Calculations on those unreacted O-H bonds that were held in place (3 per cell) around the step O-MoO2Cl* + H2O → O-MoO2(OH)* + HCl (earlier: MoO2Cl2 binds at O-H and loses Cl as HCl) on amorphous InGaZnO4 with 6.9 OH per nm² (1.2 nm² cell) with finite-field PBEsol (remark: not checked against measurements; one small patch, and a learned potential made the glass; the product may have lower forms; each bond is taken as a local mode) yield a total stretching-mode intensity I_IR after the reaction step (surface-normal field) of 43 km/mol. With finite-field PBEsol, we obtain for those unreacted O-H bonds that were held in place (5 per cell) around the step O-HfCl3* + MeOH → O-HfCl2(OMe)* + HCl (earlier: HfCl4 binds at O-H and loses Cl as HCl) on α-cristobalite SiO2(101) with 4.9 single silanols per nm² (1.6 nm² cell) (remark: not checked against measurements; each bond is taken as a local mode) a total IR intensity of their stretching modes before the reaction step (electric field normal to the surface) of 162 km/mol. Calculations on those unreacted Si-H bonds that were held in place (5 per cell) around the step Si-H* + Hf(NEtMe)4 → Si-Hf(NEtMe)3* + HNEtMe on (2×1)-reconstructed Si(100) surface with each dimer atom capped by a single H (1.2 nm² cell) with finite-field PBEsol (remark: not checked against measurements; each bond is taken as a local mode) yield a total IR intensity of their stretching modes before the reaction step (electric field normal to the surface) of 68 km/mol. Calculations on those unreacted N-H bonds that were held in place (19 per cell) around the step N-H* + Si(nPr)Cl3 → N-Si(nPr)Cl2* + HCl on β-Si3N4(0001) surface terminated with 6.0 NH2 and 6.0 NH per nm² (1.5 nm² cell) with finite-field PBEsol (remark: not checked against measurements; the product may have lower forms; each bond is taken as a local mode) yield a total stretching-mode intensity I_IR after the reaction step (surface-normal field) of 161 km/mol.